Crystal	Space group	System	Theory	Remark	Highest phonon wavenumber at q = 0 (without LO–TO splitting) [1/cm]	measured
Sr-La-Co compound SrLaCo	#63	-	HSEsol	without LO-TO splitting	178	-
yttrium ruthenium silicide YRuSi	#187	-	BEEF-vdW	without LO-TO splitting	359	-
Nb2MoAu	Fm-3m	-	LDA	without LO-TO splitting	203	-
rutile TiO2	P42/mnm	-	GFN1-xTB (tight binding)	without LO-TO splitting	669	highest zone-centre phonon 826 cm⁻¹ (rutile, Raman-active B2g mode)
IO$_{2}$F	#9	+3% biaxial strain in (010), no Poisson relaxation	rVV10	without LO-TO splitting	820	-
Sr-La-Ga compound SrLaGa$_{4}$	#119	-	PET-MAD-S 1.6 (machine-learned potential)	without LO-TO splitting	207	-
Ga$_{2}$InBP$_{4}$	#160	(0001) in-plane biaxial strain of -0.5%	r²SCAN	without LO-TO splitting	726	-
Mg-Sc-Zn compound MgSc$_{2}$Zn	#225	-	BLYP	without LO-TO splitting	248	-
ZnGa2SiN4	Pmm2	-	GGA-PBEsol	without LO-TO splitting	861	-
AgCuGa2Te3S	Cm	(001) biaxial strain, ε∥ = +3%, ε⊥ = 0	r²SCAN	without LO-TO splitting	271	-
copper bismuth telluride CuBiTe	#31	-	GGA-PBEsol	without LO-TO splitting	176	-
gold silver chloride AuAgCl$_{6}$	#149	-	r²SCAN	without LO-TO splitting	304	-